When a Sb–Al defect pair (Sb(Sn)–Al(Sn)) in tetragonal rutile SnO2 (charge +1, spin 1/2, about C1 symmetry, nucleus: Sn with 6 O at 2.03 to 2.22 Å, 2.22 Å from the atom with the most spin, the lower in isotropic coupling's size of 2 such) is calculated with r²SCAN on HSE06 geometries (remark: the isotropic part lacks core polarization), the isotropic ¹¹⁹Sn hyperfine coupling a is 122 MHz and the axial ¹¹⁹Sn hyperfine coupling b (A∥ = a + 2b) is 5.92 MHz.
When a vacancy–Sn defect pair (V(Ga)–Sn(Ga)) in alpha-GaN (charge +1, spin 3/2, about Cs symmetry, nucleus: Sn with 4 N at 1.99 to 2.08 Å, part of the defect, 4.67 Å from the atom with the most spin) is calculated with r²SCAN on HSE06 geometries (remark: the ground state is unsure; the isotropic part lacks core polarization), the isotropic ¹¹⁹Sn hyperfine coupling a is 27.1 MHz and the axial ¹¹⁹Sn hyperfine coupling b (A∥ = a + 2b) is 0.78 MHz.
When a Sn–Be defect pair (Sn(C)–Be(C)) in cubic diamond (C) (charge +1, spin 1/2, about Cs symmetry, nucleus: Sn with 6 C at 1.97 to 2.28 Å and 1 Be at 2.08 Å, part of the defect, 2.0 Å from the atom with the most spin) is calculated with PBEsol on HSE06 geometries (remark: the isotropic part lacks core polarization), the isotropic ¹¹⁹Sn hyperfine coupling a is 318 MHz and the axial ¹¹⁹Sn hyperfine coupling b (A∥ = a + 2b) is -68.1 MHz.
We ran DFT-HSE06 on a Sn–Sc defect pair (Sn(Hf)–Sc(Hf)) in monoclinic HfO2 (charge 0, spin 1/2, about C1 symmetry, nucleus: Sn with 7 O at 2.03 to 2.42 Å, part of the defect, 5.83 Å from the atom with the most spin) (remark: the isotropic part lacks core polarization) and found that its isotropic ¹¹⁹Sn hyperfine coupling a is 2.51 MHz and its axial ¹¹⁹Sn hyperfine coupling b (A∥ = a + 2b) is -0.12 MHz.